Calculated properties

At the r²SCAN level, a neutral Ti-on-Pd antisite in TiRh2Pd (P4/mmm) (32-atom cell) shows an average displacement of first-nearest-neighbor atoms away from the defect site of 0.004 Å and a largest displacement of a host atom of 0.122 Å.
As measured, undoped N4Zr3 (cubic (c-N4Zr3), I-43d) has a band gap of 1.6 eV. At the HSE06 level, the Co_Zr defect in c-N4Zr3 (1 out of 12) (remark: doubtful) shows a theoretical max. energy gap near EF of 0.867 eV, a total magnetization of the cell of 0.250 μ_B and a largest local magnetic moment (spin contribution) of 0.031 μ_B.
According to MACE-MPA-0 (machine-learned potential), IrTe6V2 (C2/m) (remark: without LO-TO splitting) has a top zone-centre optical mode of 191 cm⁻¹.
According to r2SCAN+rVV10, InNbTi2 (Fm-3m) has a DOS within ~0.2 eV of EF of 0.834 states/eV per atom and a mean Fermi velocity ⟨vF⟩ of 3.805 10⁵ m/s.
According to r2SCAN+D3(BJ), a neutral O vacancy (site 6 of 8) in Mg3CdZn4O8 (P3m1) (48-atom cell, from the pure elements) has an E_f of 5.2 eV.
At the r²SCAN level, Fe4Ge2Lu (P42/mnm) shows a net spin moment of 1.3 μB per atom.
According to r²SCAN, MgSnZnZr (P-1) has a DOS within ~0.4 eV of EF of 0.345 states/eV per atom, a GH of 56.82 GPa, a polycrystalline Young's modulus (Hill) of 139.8 GPa, a Poisson's ratio (Voigt–Reuss–Hill average) of 0.230, a speed of sound (longitudinal, polycrystalline) of 5.048 km/s and a S-wave velocity of the polycrystalline material of 2.988 km/s.
According to HSE06, the In_Ti defect in B11 AgTi (P4/nmm) (1 out of 16) has a substitution energy E_sub of 0.3 eV.
At the vdW-DF-cx level, the Sb_Ge defect in Ge2OSc4 (I4/mmm) (1 out of 10) shows a DOS within ~0.4 eV of EF of 0.783 states/eV per atom.
According to TPSS, IrN2 (P21/c) (remark: doubtful: it includes the strain energy of another functional's geometry) has a ΔEf of 0.5 eV per atom.
According to BEEF-vdW, the Vac_Te⁰ defect in Ca2O5Te (C2/c) (cell size N_atoms = 32) has a total magnetization of the cell of 2 μ_B and a largest local magnetic moment (spin contribution) of 0.512 μ_B.
At the GGA-PBEsol level, the (11-20) face of AlCOY (R-3m) (film 8.6 angstroms in thickness) shows an EA of 2.6 eV.
At the HSEsol level, the (010) face of BeS2Zn (Pmc21) (film 12.5 angstroms in thickness) shows a theoretical band-gap energy of 4.1 eV.
According to GGA-PBEsol, Al4MnRu5 (P4/mmm) has an atomic volume of 13 Å3/atom.
At the r²SCAN level, the Ni_Pd⁰ defect in Ni2PdS4 (I41/amd) (28-atom cell, μi = μi(pure element)) shows an E_f of -0.3 eV.
At the HSE06+D3(BJ) level, the Cl_Se defect (site 2 of 6) in HfSe6TaZr (P3m1) (1 out of 24) shows a DOS within ~0.4 eV of EF of 0.291 states/eV per atom.
According to LDA, the Cu_Ag defect in Ag2S6TeV3 (P-62m) (1 out of 6) has a DOS within ~0.4 eV of EF of 0.457 states/eV per atom.
At the r²SCAN level, Au5Ag4In3 (Cm) shows a lattice constant a of 14.15 Å, a unit cell dimension b of 3.401 Å and a c of 10.62 Å.
According to r²SCAN, Ag2AuRbSe2 (C2/m) has a ΔEf of -0.5 eV per atom.
According to PET-OMat-S (machine-learned potential), the (100) face of InMgZr2 (I4/mmm) (film 6.5 angstroms in thickness) has a surface energy of 1.3 J/m^2.
At the r²SCAN level, the Ag_Au defect (site 1 of 3) in Au4Ba2SbSn3 (C222) (1 out of 12) shows a substitution energy E_sub of 0.5 eV.
According to r²SCAN, LiS2Sn (R-3m) has an atomic volume of 19 Å3/atom.
According to GGA-PBEsol, MoWGe2Si2 (Amm2) has a theoretical band-gap energy of 0.0 eV.
According to HSE06, In3N2P (Cc) has a theoretical max. energy gap near EF of 0.330 eV and a theoretical energy separation between the highest filled and lowest empty states of 0.330 eV.
Measurements on AlSb (phase not stated) find an ionisation energy of 5.22 eV (photothreshold). According to BLYP, the (100) face of AlSb (P42/mnm) (film 7.5 angstroms in thickness) has an E_vac − E_VBM of 4.4 eV.
According to HSE06, the N_C defect (site 5 of 6) in C6Si3Ta2Ti (P3m1) (1 out of 18) has a DOS within ~0.4 eV of EF of 0.229 states/eV per atom.
At the TM level, MgZn6Se7 (R3m) shows a theoretical max. energy gap near EF of 1.604 eV and a theoretical energy separation between the highest filled and lowest empty states of 1.604 eV.
According to HISS+SOC, the (010) face of Al2InSb3 (Cc) (film 13.3 angstroms in thickness) (remark: doubtful: it includes the strain energy of another functional's geometry) has a surface energy of 0.6 J/m^2.
At the r2SCAN+rVV10 level, the (100) surface of MgLa2Y (I-4m2) (12.3 Å film) shows a DOS within ~0.2 eV of EF of 1.347 states/eV per atom.
According to LDA, the (11-20) face of AuBa2Cu (R3m) (film 4.5 angstroms in thickness) has a WF of 2.2 eV.
At the rVV10 level, AtBr3 (Cmc21) shows a GH of 7.69 GPa, a polycrystalline Young's modulus (Hill) of 20.25 GPa and a Poisson's ratio (Voigt–Reuss–Hill average) of 0.317.
According to r²SCAN, a free-standing 2D crystal of NbS6SnW has a DOS within ~0.4 eV of EF of 0.284 states/eV per atom.